Simulation summary

Formula & Space group & System & Functional & Remark & Result \\
\hline
IrCoSi2 & P21 & - & MACE-MPA-0 (machine-learned potential) & without LO-TO splitting & highest Γ-point phonon frequency 409 cm^-1 \\
trigonal TaMoN2 & P-3m1, no. 164 & -0.8% biaxial strain in the (10-10) plane & BLYP & - & density of states within about 0.2 eV of the Fermi energy 0.428 states/eV per atom; avg. Fermi velocity vF 5.677 10⁵ m/s; energy difference ΔE with respect to the unstrained lattice 2.861 meV atom⁻¹; mean in-plane stress (negative in compression) -5.069 GPa \\
orthorhombic Pd2InAs & Pmn2_1, no. 31 & - & LDA & - & heat of formation -0.5 eV per atom \\
4H hexagonal Ag & - & started as P63/mmc & PBE & - & density of states within about 0.2 eV of the Fermi energy 0.283 states/eV per atom \\
trigonal HfWN2 & P-3m1, no. 164 & - & PET-OMat-S (machine-learned potential) & - & shear modulus (VRH average) 181.3 GPa; E_VRH 454.9 GPa; elastic stiffness constant C11 479.4 GPa; elastic stiffness constant C12 166.1 GPa; elastic stiffness constant C13 222.5 GPa; elastic stiffness constant C33 653.5 GPa \\
tetragonal BaCaVO4 & I4mm, no. 107 & -1.5% biaxial strain in the (100) plane & PBEsol & - & magnetic moment 0.1 μB per atom \\
Bi2FeAlO6 & R3 & - & PBEsol & - & a-axis length 5.474 Å; unit cell dimension c 13.56 Å; calculated density 8.451 g cm⁻³; mean nearest-neighbor separation 1.996 Å \\
tetragonal Ba2SnTiO6 & P4/mmm, no. 123 & - & PBEsol0 & - & computed minimum direct energy gap 4.147 eV \\